{"compound": "C6H8N2O3", "space_group": "P-1", "method": "r2SCAN+rVV10", "electron mass (at 25° from [111]) [m_e]": 4.2, "electron mass (at 13° from [1−1−1]) [m_e]": 6.6, "electron mass (along [1−11]) [m_e]": 24}
{"compound": "monoclinic K2AlP2S7", "space_group": "C2/m, no. 12", "method": "r2SCAN+rVV10", "electron mass (along b) [m_e]": 0.37, "electron mass (at 6° from c) [m_e]": 1.9, "electron mass (at 6° from the normal to the bc plane) [m_e]": 21}
{"compound": "trigonal TlNiInBr6", "space_group": "P312, no. 149", "method": "r2SCAN+U+rVV10", "electron mass (in the ab plane) [m_e]": 6.2, "electron mass (along c) [m_e]": 5.0}
{"compound": "monoclinic EuSbO4", "space_group": "P21/c, no. 14", "method": "r2SCAN", "electron mass (along b) [m_e]": 7.2, "electron mass (at 4° from the normal to the ab plane) [m_e]": 15}
{"compound": "monoclinic Na5SiAs3", "space_group": "P21/c, no. 14", "method": "r2SCAN", "electron mass (along b) [m_e]": 0.57, "electron mass (normal to the ab plane) [m_e]": 0.63, "electron mass (along a) [m_e]": 1.9}
{"compound": "monoclinic BaAsSe3", "space_group": "P21/c, no. 14", "method": "r2SCAN+rVV10", "electron mass (at 4° from the normal to the bc plane) [m_e]": 1.4, "electron mass (along b) [m_e]": 3.3, "electron mass (at 4° from c) [m_e]": 5.4}
{"compound": "Ta2O3(SeO4)2", "space_group": "R-3m", "method": "r2SCAN+rVV10", "electron mass (in the ab plane) [m_e]": 0.51}
{"compound": "triclinic In2F3", "space_group": "P-1, no. 2", "method": "r2SCAN", "electron mass (at 14° from the normal to the ac plane) [m_e]": 0.11, "electron mass (at 18° from [101]) [m_e]": 0.61, "electron mass (at 9° from a) [m_e]": 0.82}
{"compound": "rhombohedral Cs4ErY3Se8", "space_group": "R-3m, no. 166", "method": "r2SCAN+rVV10", "electron mass (in the ab plane) [m_e]": 0.45, "electron mass (along c) [m_e]": 0.57}
{"compound": "tetragonal Ba3SrTi4O12", "space_group": "I4mm, no. 107", "method": "r2SCAN", "electron mass (in the ab plane) [m_e]": 0.48, "electron mass (along c) [m_e]": 12}
{"compound": "rhombohedral LuBiO3", "space_group": "R3c, no. 161", "method": "r2SCAN", "electron mass (in the ab plane) [m_e]": 0.83, "electron mass (along c) [m_e]": 0.67}
{"compound": "monoclinic C8H2O3Cl2", "space_group": "C2/c, no. 15", "method": "r2SCAN+rVV10", "electron mass (at 6° from c) [m_e]": 4.6, "electron mass (at 6° from the normal to the bc plane) [m_e]": 7.7, "electron mass (along b) [m_e]": 13}
{"compound": "monoclinic InSCl", "space_group": "P21/c, no. 14", "method": "r2SCAN+rVV10", "electron mass (at 4° from a) [m_e]": 0.41, "electron mass (across that direction) [m_e]": 0.35}
{"compound": "triclinic CsCrSe3", "space_group": "P-1, no. 2", "method": "r2SCAN+rVV10", "electron mass (at 6° from a) [m_e]": 1.6, "electron mass (at 16° from the normal to the ab plane) [m_e]": 6.7}
{"compound": "triclinic Cs3LiTi7O16", "space_group": "P1, no. 1", "method": "r2SCAN", "electron mass (along [110]) [m_e]": 1.1, "electron mass (along [1−10]) [m_e]": 5.4}
{"compound": "triclinic BiAuCl6", "space_group": "P-1, no. 2", "method": "r2SCAN+rVV10", "electron mass (at 16° from b) [m_e]": 2.0, "electron mass (at 19° from the normal to the bc plane) [m_e]": 5.7}
{"compound": "monoclinic Cs2BaCd2S4", "space_group": "C2/m, no. 12", "method": "r2SCAN+rVV10", "electron mass (along b) [m_e]": 0.27, "electron mass (at 8° from the normal to the bc plane) [m_e]": 0.33, "electron mass (at 8° from c) [m_e]": 0.41}
{"compound": "Na2BaOTe", "space_group": "P4/mmm", "method": "r2SCAN+rVV10", "electron mass (in the ab plane) [m_e]": 0.28, "electron mass (along c) [m_e]": 2.6}
{"compound": "RbMgAlCl6", "space_group": "P-31c", "method": "r2SCAN+rVV10", "electron mass (in the ab plane) [m_e]": 0.54, "electron mass (along c) [m_e]": 0.49}
{"compound": "monoclinic RbPCl4", "space_group": "C2/m, no. 12", "method": "r2SCAN+rVV10", "electron mass (along b) [m_e]": 0.93, "electron mass (at 9° from the normal to the ab plane) [m_e]": 2.1, "electron mass (at 9° from a) [m_e]": 9.5}
{"compound": "monoclinic Cs3K2AgCl6", "space_group": "C2/m, no. 12", "method": "r2SCAN+rVV10", "electron mass (at 5° from a) [m_e]": 0.44, "electron mass (along b) [m_e]": 0.45, "electron mass (at 5° from the normal to the ab plane) [m_e]": 0.47}
{"compound": "monoclinic C4H2CsN3O4", "space_group": "P21/c, no. 14", "method": "r2SCAN+rVV10", "electron mass (at 2° from c) [m_e]": 1.8, "electron mass (along b) [m_e]": 2.8, "electron mass (at 2° from the normal to the bc plane) [m_e]": 9.4}
{"compound": "tetragonal Li5Pt2H9", "space_group": "I4/mcm, no. 140", "method": "r2SCAN", "electron mass (in the ab plane) [m_e]": 0.54, "electron mass (along c) [m_e]": 0.27}
{"compound": "monoclinic La2IrO6", "space_group": "P21/c, no. 14", "method": "r2SCAN", "electron mass (at 14° from a) [m_e]": 2.2, "electron mass (along b) [m_e]": 4.2, "electron mass (at 14° from the normal to the ab plane) [m_e]": 7.0}